DFT results

r2SCAN meta-GGA run on clinopyroxene MgGeO3 (C2/c) finished: dω/dP of the highest-frequency phonon = 4.7 cm-1/GPa, Grüneisen parameter of the highest-frequency mode = 0.68, minimum phonon Gruneisen parameter with a low-frequency cutoff of 50 cm-1 = 0.04, elastic bulk modulus = 124 GPa [measured: bulk modulus = 131 GPa (high-clinoenstatite, elastic wave velocity)]
r2SCAN meta-GGA run on cubic Ru2Gd2O7 (Fd-3m, No. 227) finished: dω/dP of the highest-frequency phonon = 5.2 cm-1/GPa, Grüneisen parameter of the highest-frequency mode = 1.57, minimum phonon Gruneisen parameter with a low-frequency cutoff of 50 cm-1 = 0.39, elastic bulk modulus = 206 GPa
r2SCAN meta-GGA run on monoclinic InMgF5 (C2/c, No. 15) finished: dω/dP of the highest-frequency phonon = 8.5 cm-1/GPa, Grüneisen parameter of the highest-frequency mode = 1.34, minimum phonon Gruneisen parameter with a low-frequency cutoff of 50 cm-1 = -11.5, elastic bulk modulus = 94 GPa
r2SCAN meta-GGA run on L12 Au3Cu finished: dω/dP of the highest-frequency phonon = 3.0 cm-1/GPa, Grüneisen parameter of the highest-frequency mode = 2.90, minimum phonon Gruneisen parameter with a low-frequency cutoff of 50 cm-1 = 2.9, elastic bulk modulus = 155 GPa
r2SCAN meta-GGA run on rhombohedral Hf5S8 (R-3m, No. 166) finished: dω/dP of the highest-frequency phonon = 7.8 cm-1/GPa, Grüneisen parameter of the highest-frequency mode = 1.59, minimum phonon Gruneisen parameter with a low-frequency cutoff of 50 cm-1 = 0.42, elastic bulk modulus = 81 GPa
r2SCAN meta-GGA run on C15 Pd2Ca finished: dω/dP of the highest-frequency phonon = 5.8 cm-1/GPa, Grüneisen parameter of the highest-frequency mode = 2.39, minimum phonon Gruneisen parameter with a low-frequency cutoff of 50 cm-1 = -0.1, elastic bulk modulus = 104 GPa
r2SCAN meta-GGA run on tetragonal Mn3GeC (I4/mcm, No. 140) finished: dω/dP of the highest-frequency phonon = 8.2 cm-1/GPa, Grüneisen parameter of the highest-frequency mode = 1.73, minimum phonon Gruneisen parameter with a low-frequency cutoff of 50 cm-1 = 0.66, elastic bulk modulus = 141 GPa
r2SCAN meta-GGA run on kagome Sn2Fe3 (R-3m, No. 166) finished: dω/dP of the highest-frequency phonon = 4.2 cm-1/GPa, Grüneisen parameter of the highest-frequency mode = 1.31, elastic bulk modulus = 82 GPa